Simulation summary

regular Si-Si bond near the SiO2/Si0.5Ge0.5(001) interface with Si0.5Ge0.5 strained to Si, 1.6 Å into the Si0.5Ge0.5 from interface 1, at a site bonded to 1 Ge + 1 O + 2 Si; HSE06 (remark: one site in one model; one charge is only metastable; this method missed its lab check); defect transition level (+1/0) above EV of Si0.5Ge0.5 -1.39 eV; depth of the (+1/0) level below the Si0.5Ge0.5 conduction band minimum 2.12 eV; (+1/0) charge transition level above the VBM of amorphous SiO2 2.60 eV; separation between the amorphous SiO2 conduction-band edge and the +1/0 trap level, EC − Et 4.87 eV
reaction Co(iPr-amd)* → Co* + iPr-amd* on Co/Si-terminated CoSi(100), iPr-amd: N,N'-diisopropylacetamidinate; RPBE//rev-vdW-DF2 (remark: DFT didn't follow the whole path); barrier height from the adsorbed reactant to the transition state 1.19 eV
GaMg2Li (Fm-3m, cubic), at the r2SCAN equilibrium geometry; r2SCAN; average Fermi velocity 7.07 ×10⁵ m/s
complexation reaction [Al(C2O4)(H2O)4]⁺ + C2O4²⁻ → [Al(C2O4)2(H2O)2]⁻ + 2 H2O in water, ligand, in any protonation state: oxalate; ωB97M-V/SMD//B3LYP-D4 with no outer waters (remark: this method missed its lab check; the method's mean absolute error on like measurements is 8.1 log units); lg K for complex formation at 25 °C 20.4; standard Gibbs free energy of reaction at 25 °C -116.7 kJ mol⁻¹
the gas-phase reaction GaMe2(iPr-amd) → GaMe2 + iPr-amd, iPr-amd: N,N'-diisopropylacetamidinato; CCSD(T)//PBE0-D3(BJ) (remark: not checked against measurements); DH_298 (bond dissociation enthalpy) 426.3 kJ mol⁻¹
adlayer of (CH3)3CN on the Al termination of Al3Ta(110), slab area 1.4 × 10⁻¹⁴ cm² per cell; RPBE//rev-vdW-DF2 (remark: not checked against measurements; the surface itself rearranges; may be far too high, as forms that rebuild the surface were set aside); mean energy of formation per adspecies at a surface density of 5.0 nm⁻², relative to CH4(g), NH3(g) and H2(g) 5.51 eV
MoO2(ads) on Si-precovered Mo(110) with an Si areal density of 16.9 × 10^14 cm⁻², slab area 1.12 × 10⁻¹⁴ cm² per cell; optB88-vdW//rev-vdW-DF2 (remark: the same calculation in rev-vdW-DF2 missed its lab check on clean surfaces; an adsorbed state may be short-lived); ΔΔE_ads vs. clean surface (positive = weaker binding) 1.52 eV
gas-phase dissociative ionization e⁻ + ZnEt(iPr) → Zn(iPr)⁺ + C2H5 + 2 e⁻; B2GP-PLYP-D3(BJ)//ωB97X-D3(BJ) (remark: not checked against measurements); 0 K thermochemical limit for the reaction 9.35 eV
the gas-phase reaction HfCpCl3 → HfCpCl2 + Cl; a collision-limit estimate on ωB97M-V//PBE0-D3(BJ) (remark: not checked against measurements); log10 of an upper bound on the high-pressure rate constant in s⁻¹ at 200 °C -36.0; log10 of an upper bound on the high-pressure rate constant in s⁻¹ at 300 °C -26.6; log10 of an upper bound on the high-pressure rate constant in s⁻¹ at 400 °C -20.0
gas-phase dissociative electron attachment e⁻ + MoCl(PMe3)2 → Mo(PMe3)2⁻ + Cl; r²SCAN-D4//ωB97X-D3(BJ) (remark: not checked against measurements; a ground state's spin is unsure); 0 K thermochemical limit for the reaction 4.95 eV
CH3 + O⁺ dissociation channel of the isolated, rearranged OCH3⁺ ion, parent molecule: methoxy radical; ωB97M-V//ωB97X-D3(BJ) (remark: not checked against measurements; unsure, as CCSD(T) disagrees); energy change on dissociation at 0 K 10.55 eV
Zn adatom on free-standing graphene with a hexavacancy (one six-membered ring missing) whose 6 rim atoms are replaced by N, at the relaxed adatom position; r²SCAN+rVV10; electrons lost by Zn according to Bader charge analysis 1.23 e; Hirshfeld spin moment of Zn 0.00 Bohr magnetons; spin moment of the whole cell (N↑ − N↓) 0 Bohr magnetons; shortest zinc–nitrogen distance 1.96 Å